Calculated properties

Task: estimate the DFT-PBEsol result for Ir$_{2}$CuO$_{6}$(100) in P4$_{2}$/mnm, tetragonal (d$_{slab}$ = 8.9 Å).
Answer: surface formation energy 1.64 J/m2

Task: estimate the mBEEF result for InGaWO$_{6}$(100) in P$\bar{4}$2$_{1}$m, tetragonal (d$_{slab}$ = 9.4 Å) (remark: doubtful: it includes the strain energy of another functional's geometry).
Answer: surface formation energy 0.84 J/m2

Task: estimate the SevenNet-l3i5 (machine-learned potential) result for ScAu$_{2}$Zn$_{2}$Ga(11$\bar{2}$0) in P$\bar{3}$m1, trigonal (d$_{slab}$ = 4.5 Å).
Answer: surface formation energy 0.74 J/m2

Q: What does DFT-r2SCAN give for MgLa$_{2}$Cu$_{2}$(101) in P4/mbm, tetragonal (d$_{slab}$ = 7.0 Å)?
A: The surface formation energy is 1.04 J/m2.

Task: estimate the PET-OMat-S (machine-learned potential) result for ordered GeS$_{0.2}$Se$_{0.6}$Te$_{0.2}$(11$\bar{2}$0) in R3m, rhombohedral (d$_{slab}$ = 7.9 Å).
Answer: surface formation energy 0.19 J/m2

Q: What does DFT-PBEsol give for Mg$_{4}$LaIr$_{2}$(100) in P4$_{2}$/mnm, tetragonal (d$_{slab}$ = 4.2 Å)?
A: The surface formation energy is 1.24 J/m2.

Q: What does DFT-PBEsol give for NaAcTe$_{2}$(11$\bar{2}$0) in R$\bar{3}$m, rhombohedral (d$_{slab}$ = 4.7 Å)?
A: The surface formation energy is 0.49 J/m2.

Task: estimate the GAM result for the (100) surface of RuB2 in Pmmn (5.7 Å film) (remark: doubtful: it includes the strain energy of another functional's geometry).
Answer: surface formation energy 2.74 J/m2